First-principles data

Compound & Space group & Method & Calculated energy gap [eV] \\
\hline
orthorhombic Cs3GaCrN4 & Pnna, #52 & hybrid DFT (HSE06) & 1.83 \\
orthorhombic thallium(I) tungstate & C222_1, #20 & r2SCAN+rVV10 & 3.47 \\